## AgLiCl₂ (R-3m, No. 166)
DFT (PBEsol) results
lowest zone-center optical phonon frequency (negative if imaginary): 81.32 cm-1

## Mo₂WC₃ (P-6m2, No. 187)
DFT (PBEsol) results
lowest zone-center optical phonon frequency (negative if imaginary): 169.7 cm-1

## VHfSi₂ (R-3m, No. 166)
PET-OMat-S (machine-learned potential) results
lowest zone-center optical phonon frequency (negative if imaginary): 173.6 cm-1

## Na₃As (Fm-3m, No. 225), -1.5% uniaxial strain along [110]
SevenNet-0+D3(BJ) (machine-learned potential) results
lowest zone-center optical phonon frequency (negative if imaginary): 88.81 cm-1

## Sn₂PdLi (Fm-3m, No. 225), on the lattice of LiPdGa2
WC results
lowest zone-center optical phonon frequency (negative if imaginary): 177.3 cm-1

## Al₉HgMnMo (P-6m2, No. 187)
MACE-MPA-0 (machine-learned potential) results
lowest zone-center optical phonon frequency (negative if imaginary): -45.12 cm-1

## NbNaS₂ (P6₃/mmc, No. 194), -2.25% biaxial strain in the (0001) plane
PET-MAD-S 1.6 (machine-learned potential) results
lowest zone-center optical phonon frequency (negative if imaginary): 57.16 cm-1

## AlInAsSb (Pmm2, No. 25), +1.2% biaxial strain in the (001) plane
PET-MAD-S 1.6 (machine-learned potential) results
lowest zone-center optical phonon frequency (negative if imaginary): 59.77 cm-1